1. Ga2AlTe3 (gallium aluminum telluride) [C2/m]: r2SCAN+rVV10 shifted to the HSE06 gap refractive index n at 35° from [100] (λ = 589 nm) 3.19, b-axis refractive index at 589 nm 3.26, refractive index at 589 nm at 51° to the c axis 3.38
2. Tl2BeF4 (thallium beryllium fluoride) [Pnma]: r2SCAN shifted to the HSE06 gap photon energy hν at the 1 per micron onset of direct absorption 5.51 eV, calculated offset of the absorption onset above the band gap 0.09 eV, photon energy hν at the 10 per micron onset of direct absorption 5.65 eV, absorption coefficient at 589 nm from direct transitions 0.00 per μm, ideal solar cell efficiency for a 0.5 μm thick absorber with direct absorption only 0.0 %
3. ZnAlSn intermetallic [P4/nmm]: r2SCAN average Bader charge of Zn -0.64 e, average Bader charge of Al 0.62 e, average Bader charge of Sn 0.02 e
4. CaPdGa3 intermetallic [I4mm]: r2SCAN colour parameter L* 87, CIELAB red-green coordinate a* -3, CIELAB yellow-blue coordinate b* 14, CIELAB chroma C* 15
5. LaAg3 intermetallic [Pmmn]: r2SCAN colour parameter L* 81, CIELAB red-green coordinate a* -1, CIELAB yellow-blue coordinate b* 10, CIELAB chroma C* 10
6. Rb2MgNiF6 (rubidium magnesium nickel fluoride) [P4/mmm]: r2SCAN+U site-averaged Ni spin moment (incl. induced contributions) 2 μB
7. Zr9Cu2P4 (zirconium copper phosphide) [P4/mbm]: r2SCAN average Bader charge of Zr 1.04 e, average Bader charge of Cu -1.01 e, average Bader charge of P -1.84 e
8. TiPd4Pt intermetallic [Cmmm]: r2SCAN avg. Bader vol. (Ti) 9.2 Å3, avg. Bader vol. (Pd) 15.6 Å3, avg. Bader vol. (Pt) 17.9 Å3
9. SrY2O4 (strontium yttrium oxide) [Cmcm]: r2SCAN shifted to the HSE06 gap long-wavelength limit of the optical refractive index n_∞ 1.90, high-frequency dielectric constant 3.60, refractive index at a wavelength of 589 nm 1.93, long-wavelength Δn 0.048, birefringence at 589 nm 0.053, V_d 43
10. Rb2Gd4Cu4S9 [C2/m]: r2SCAN separation of the two highest valence bands in the VBM spin channel 0.00 eV
11. Y3CoNi intermetallic [C2/m]: r2SCAN calculated band gap 0.00 eV
12. WCo3 [Pm-3m]: r2SCAN ω_p 3.45 eV, RMS Fermi velocity 3.98 ×10⁵ m/s, interconnect figure of merit ρλ 19.5 ×10⁻¹⁶ Ω m², current spin polarization -10 %
13. Rb2MgHg2Se4 (rubidium magnesium mercury selenide) [C2/m]: r2SCAN+rVV10 formation energy relative to the convex hull 52 meV/atom, cohesive energy 2.67 eV per atom, D_calc 5.90 g/cm³, ΔH_f (incl. SOC) -0.928 eV per atom
14. ordered W0.25Mo0.75SeS [P3m1]: r2SCAN+rVV10 modulus of rigidity (G) 38.4 GPa, elastic modulus (E) 93.3 GPa, Poisson's ratio ν 0.21, D_calc 6.56 g/cm³, K 40.0 GPa, universal anisotropy index A^U 4.8
15. Au2InSb (gold indium antimonide) [Amm2]: r2SCAN avg. Bader vol. (Au) 23.0 Å3, avg. Bader vol. (In) 19.0 Å3, avg. Bader vol. (Sb) 22.6 Å3
16. C24H28N2 [P-1]: r2SCAN+rVV10 shifted to the HSE06 gap long-wavelength limit of the optical refractive index n_∞ 1.84, high-frequency dielectric constant 3.39, refractive index at a wavelength of 589 nm 1.97, long-wavelength Δn 0.458, birefringence at 589 nm 0.590, photon energy hν at the 1 per micron onset of direct absorption 2.52 eV